At the LAK on r²SCAN geometries level, an O atom (bonded to 3 In and 1 Ga; 3.44 Å from the defect) at an O vacancy holding one H (charge -1; as H on metal; the missing O was bonded to 2 In and 1 Zn; nearest metals In at 1.8 Å, In at 1.8 Å, Zn at 2.0 Å, Ga at 3.0 Å and Ga at 3.4 Å) in amorphous phase of InGaZnO₄ (3 K/ps quench) (remark: such values missed their lab check; a learned potential made the glass; metals trap two of the electrons, and in HSE06 such forms are almost never as stable as charge +1) shows a ¹⁷O quadrupolar coupling constant C_Q of -1.86 MHz.